Computed values

Task: estimate the GGA-PBE result for MgZnO2 [R-3m] (+2% biaxial strain in the (0001) plane).
Answer: lattice constant a 3.098 Å, lattice constant c 29.39 Å, density 4.963 g/cm³, mean distance to the nearest neighbour 2.158 Å, shortest distance from Zn to its first shell of neighbours 2.178 Å and longest distance from Zn to its first shell of neighbours 2.188 Å

Task: estimate the revPBE+D3(BJ) result for Cu3In2GaSe6 [P-4m2] (-1% biaxial strain in the (001) plane).
Answer: energy relative to the unstrained cell 1.211 meV/atom and mean in-plane stress, positive in tension -0.696 GPa

Q: What does GGA-PBE give for CuPt-ordered In2PAs [R3m] (-2% biaxial strain in the (0001) plane)?
A: The lowest optical phonon at the zone centre (negative if imaginary) is 44.57 cm⁻¹.

Q: What does r2SCAN meta-GGA give for InB5N3P3 [Amm2]?
A: The density of states within about 0.4 eV of the Fermi level is 0.277 states/eV per atom.

Q: What does GGA-PBEsol give for body-centered cubic nickel?
A: The lattice constant a is 2.755 Å, the density is 9.321 g/cm³, the mean distance to the nearest neighbour is 2.386 Å and the shortest distance from Ni to another atom is 2.386 Å.
When Ni (bcc, Im-3m) is measured, a = 2.82 Å (film, for GaAs(001), epitaxial on GaAs(001), grown at 170 K). When Ni (α) is measured, the density is 8.9 g/cm³ (293 K).

Q: What does PET-OMat-S (machine-learned potential) give for TaNiAl2 [I4/mmm]?
A: The lowest optical phonon at the zone centre (negative if imaginary) is 40.57 cm⁻¹.

Q: What does DFT-LDA give for ordered Ga0.8Al0.2P0.4As0.6 [R3m] (+1% biaxial strain in the (0001) plane)?
A: The lattice constant a is 3.953 Å, the lattice constant c is 47.66 Å, the density is 4.575 g/cm³, the mean distance to the nearest neighbour is 2.393 Å, the shortest distance from Ga to its first shell of neighbours is 2.348 Å and the longest distance from Ga to its first shell of neighbours is 2.430 Å.

Q: What does LDA+U give for BaPbSn2O6 [P4/mmm]?
A: The mean electron mass is 0.24 m_e.

Q: What does GGA-PBE give for Co [Fm-3m]?
A: The elastic Debye temperature is 508.6 K.
As measured, Co (Fm-3m) has a Debye temperature of 410 K (cubic).

Q: What does GGA-PBE give for ordered Sn0.5Ge0.5O2 [Pmn2_1] (-1.6% biaxial strain in the (001) plane)?
A: The lattice constant a is 3.043 Å, the lattice constant b is 9.190 Å, the lattice constant c is 4.723 Å, the density is 6.419 g/cm³, the mean distance to the nearest neighbour is 1.958 Å and the shortest distance from Sn to its first shell of neighbours is 2.032 Å.

Q: What does MACE-MPA-0 (machine-learned potential) give for ordered Cd0.5Zn0.5S0.5Se0.5 [Pmm2] (+0.75% biaxial strain in the (100) plane)?
A: The energy relative to the unstrained cell is 0.867 meV/atom and the mean in-plane stress, positive in tension is 0.744 GPa.

Task: estimate the PET-OMAD-S (machine-learned potential) result for AuAg [R-3m].
Answer: energy of formation -0.04 eV/atom
In the lab, Ag0.5Au0.5 (alloy, Fm-3m) shows a formation enthalpy of -0.95 kcal/mol (solid solution).

Q: What does GGA-PBEsol give for ordered Sn0.3Si0.7 [R3m] (-0.75% biaxial strain in the (0001) plane)?
A: The strain normal to the (0001) plane is 0.354 %.

Task: estimate the GGA-PBEsol result for In3AlN4 [Pm] (+1.5% biaxial strain in the (100) plane, other dimensions held).
Answer: hole mass (harmonic mean over directions) 0.139 m_e, energy relative to the unstrained cell 6.225 meV/atom and mean in-plane stress, positive in tension 4.975 GPa

Q: What does MS2 give for Ga3AlP4 [Cm] (+1.5% biaxial strain in the (001) plane)?
A: The calculated band gap is 1.73 eV.

Task: estimate the PET-OMAD-S+D3(BJ) (machine-learned potential) result for HfPtSe4 [P2/m] (+1% biaxial strain in the (100) plane).
Answer: volume 20.9 Å³/atom

Task: estimate the PET-OMAD-S (machine-learned potential) result for a two-dimensional crystal of NbSSe.
Answer: lowest optical phonon at the zone centre (negative if imaginary) 157.4 cm⁻¹

Q: What does SevenNet-0+D3(BJ) (machine-learned potential) give for GeSi2N4 [Pm]?
A: The volume is 11.1 Å³/atom.

Q: What does GGA-PBEsol give for ordered In0.5Ga0.5P0.75Sb0.25 [Cmm2] (Imm2 order)?
A: The energy of formation is -0.18 eV/atom.

Q: What does r2SCAN meta-GGA give for PdNi3Si4 [Pm] (+0.75% biaxial strain in the (001) plane)?
A: The density of states within about 0.2 eV of the Fermi level is 0.241 states/eV per atom.

Q: What does DFT-LDA give for BaAl2ZrO6 [R32]?
A: The energy of formation is -3.32 eV/atom.

Task: estimate the GGA-PBE result for LiScAlNbO6 [Pm] (remark: doubtful: it includes the strain energy of another functional's geometry).
Answer: energy of formation -2.84 eV/atom

Task: estimate the GGA-PBE result for cubic silver tantalate.
Answer: density 8.773 g/cm³, mean distance to the nearest neighbour 2.163 Å, lattice constant a 3.995 Å and mean distance from the Ag site to its 12 nearest neighbours 2.825 Å
When AgTaO3 (perovskite type) is measured, the density is 9.244 g/cm³ (X-ray cell volume).

Task: estimate the GGA-PBEsol result for SnSi5Ge5C [Pm] (+2% uniaxial strain along [100]).
Answer: volume 20.4 Å³/atom